When tetragonal BaO2(001) on top of tetragonal BaTiO3(210) is calculated with r2SCAN+rVV10 with HSE06 band edges, the valence band offset of the film with respect to the substrate is 0.142 eV and the conduction band offset of the film with respect to the substrate is 0.714 eV. We ran r2SCAN+rVV10 with HSE06 band edges on cubic Na2S(111) on top of orthorhombic BaCu2S2(001) and found that its valence band offset of the film with respect to the substrate is -2.00 eV and its conduction band offset of the film with respect to the substrate is -0.450 eV. We ran r2SCAN+rVV10 with HSE06 band edges on cubic RbHgF3(100) on top of cubic Ge(100) and found that its valence band offset of the film with respect to the substrate is -2.41 eV and its conduction band offset of the film with respect to the substrate is -0.854 eV. When orthorhombic Ca2Sn(001) on top of trigonal SiO2(10-10) is calculated with r2SCAN+rVV10 with HSE06 band edges, the valence band offset of the film with respect to the substrate is 5.16 eV and the conduction band offset of the film with respect to the substrate is -2.32 eV. We ran r2SCAN+rVV10 with HSE06 band edges on cubic LaN(100) on top of rhombohedral CdCN2(01-12) and found that its valence band offset of the film with respect to the substrate is 1.45 eV and its conduction band offset of the film with respect to the substrate is -1.50 eV. We ran r2SCAN+rVV10 with HSE06 band edges on Pmmn CrSBr(001) on C2/c BiVO4(110) and found that its valence band offset of the film with respect to the substrate is -0.161 eV and its conduction band offset of the film with respect to the substrate is -1.57 eV. We ran r2SCAN+rVV10 with HSE06 band edges on monoclinic ZrSe3(001) on top of trigonal BaSb2O6(10-11) and found that its valence band offset of the film with respect to the substrate is 2.30 eV and its conduction band offset of the film with respect to the substrate is -1.62 eV. We ran r2SCAN+rVV10 with HSE06 band edges on tetragonal AlInAs2(100) [zincblende (110)] on top of cubic BaSnO3(110), coincidence cell 2 and found that its valence band offset of the film with respect to the substrate is 3.16 eV and its conduction band offset of the film with respect to the substrate is 1.97 eV. We ran r2SCAN+rVV10 with HSE06 band edges on cubic Cu3NbS4(110) on top of tetragonal CuInS2(110) and found that its valence band offset of the film with respect to the substrate is -0.0996 eV and its conduction band offset of the film with respect to the substrate is 1.29 eV. When tetragonal ZnGa2S4(100) on top of tetragonal WO3(001) is calculated with r2SCAN+rVV10 with HSE06 band edges, the valence band offset of the film with respect to the substrate is -0.612 eV and the conduction band offset of the film with respect to the substrate is 1.30 eV. We ran r2SCAN+rVV10 with HSE06 band edges on tetragonal NdSF(001) on top of cubic Si(110), coincidence cell 3 (remark: 4f levels left out) and found that its valence band offset of the film with respect to the substrate is -2.13 eV and its conduction band offset of the film with respect to the substrate is -1.19 eV. When P21/c SrNb2O6(010) on F-43m GaAs(110) is calculated with r2SCAN+rVV10 with HSE06 band edges, the valence band offset of the film with respect to the substrate is -3.58 eV and the conduction band offset of the film with respect to the substrate is -0.377 eV. When Fm-3m K2SiF6(110) on Pnma LaInO3(100) is calculated with r2SCAN+rVV10 with HSE06 band edges, the valence band offset of the film with respect to the substrate is -4.89 eV and the conduction band offset of the film with respect to the substrate is 0.964 eV. We ran r2SCAN+rVV10 with HSE06 band edges on hexagonal Si3N4(0001) on top of hexagonal BN(0001), coincidence cell 2 and found that its valence band offset of the film with respect to the substrate is 0.291 eV and its conduction band offset of the film with respect to the substrate is 0.565 eV. We ran r2SCAN+rVV10 with HSE06 band edges on orthorhombic PdF4(100) on top of SiO2(101) [P41212] and found that its valence band offset of the film with respect to the substrate is -0.476 eV and its conduction band offset of the film with respect to the substrate is -5.08 eV. When cubic KI(100) on top of monoclinic ZnWO4(110), coincidence cell 2 is calculated with r2SCAN+rVV10 with HSE06 band edges, the valence band offset of the film with respect to the substrate is 1.52 eV and the conduction band offset of the film with respect to the substrate is 1.89 eV. When Pnma SrZrO3(010) on Fd-3m Ge(110), fit 4 is calculated with r2SCAN+rVV10 with HSE06 band edges, the valence band offset of the film with respect to the substrate is -3.79 eV and the conduction band offset of the film with respect to the substrate is 0.845 eV. We ran r2SCAN+rVV10 with HSE06 band edges on cubic MgS(100) on top of tetragonal PbTiO3(100) and found that its valence band offset of the film with respect to the substrate is 0.672 eV and its conduction band offset of the film with respect to the substrate is 1.65 eV. We ran r2SCAN+rVV10 with HSE06 band edges on orthorhombic InGaN2(010) [wurtzite (10-10)] on top of rhombohedral CaPdF6(01-12) and found that its valence band offset of the film with respect to the substrate is 2.60 eV and its conduction band offset of the film with respect to the substrate is -0.239 eV. When cubic RuSi(110) on top of tetragonal SnO2(100) is calculated with r2SCAN+rVV10 with HSE06 band edges, the valence band offset of the film with respect to the substrate is 3.02 eV and the conduction band offset of the film with respect to the substrate is 0.864 eV. We ran r2SCAN+rVV10 with HSE06 band edges on orthorhombic Sc2S3(001) on top of rhombohedral Sb2Te3(0001) and found that its valence band offset of the film with respect to the substrate is -0.837 eV and its conduction band offset of the film with respect to the substrate is 0.883 eV. When cubic RbBr(100) on top of cubic SrO(100) is calculated with r2SCAN+rVV10 with HSE06 band edges, the valence band offset of the film with respect to the substrate is -1.84 eV and the conduction band offset of the film with respect to the substrate is -1.26 eV. When cubic BaF2(110) on top of cubic MgO(100) is calculated with r2SCAN+rVV10 with HSE06 band edges, the valence band offset of the film with respect to the substrate is -3.55 eV and the conduction band offset of the film with respect to the substrate is -1.41 eV. We ran r2SCAN+rVV10 with HSE06 band edges on cubic InP(111)A on top of orthorhombic PbBr2(001), coincidence cell 2 and found that its valence band offset of the film with respect to the substrate is 1.62 eV and its conduction band offset of the film with respect to the substrate is -0.506 eV. We ran r2SCAN+rVV10 with HSE06 band edges on hexagonal YCuO2(11-20) on top of cubic InP(100) and found that its valence band offset of the film with respect to the substrate is -0.908 eV and its conduction band offset of the film with respect to the substrate is 1.64 eV. When F-43m ZnS(110) on Cmcm Ta3N5(001), fit 2 is calculated with r2SCAN+rVV10 with HSE06 band edges, the valence band offset of the film with respect to the substrate is -0.381 eV and the conduction band offset of the film with respect to the substrate is 0.788 eV. We ran r2SCAN+rVV10 with HSE06 band edges on trigonal La2O3(01-11) on top of tetragonal Sm2O2Te(101) (remark: 4f levels left out) and found that its valence band offset of the film with respect to the substrate is -2.70 eV and its conduction band offset of the film with respect to the substrate is 0.549 eV. We ran r2SCAN+rVV10 with HSE06 band edges on cubic Mg2Si(110) on top of cubic HoAuSn(110) (remark: 4f levels left out) and found that its valence band offset of the film with respect to the substrate is -0.872 eV and its conduction band offset of the film with respect to the substrate is -0.375 eV. We ran r2SCAN+rVV10 with HSE06 band edges on cubic InP(110) on top of tetragonal ZrO2(100) and found that its valence band offset of the film with respect to the substrate is 3.04 eV and its conduction band offset of the film with respect to the substrate is -1.27 eV. When tetragonal BaO2(110) on top of rhombohedral RbSmO2(10-14) is calculated with r2SCAN+rVV10 with HSE06 band edges (remark: 4f levels left out), the valence band offset of the film with respect to the substrate is 0.194 eV and the conduction band offset of the film with respect to the substrate is -0.833 eV. We ran r2SCAN+rVV10 with HSE06 band edges on C2/c Ta2O5(100) on I-42d AgAlS2(103) and found that its valence band offset of the film with respect to the substrate is -2.54 eV and its conduction band offset of the film with respect to the substrate is -1.05 eV. When Fm-3m BaF2(110) on Imma MgB7(011) is calculated with r2SCAN+rVV10 with HSE06 band edges, the valence band offset of the film with respect to the substrate is -4.02 eV and the conduction band offset of the film with respect to the substrate is 2.66 eV.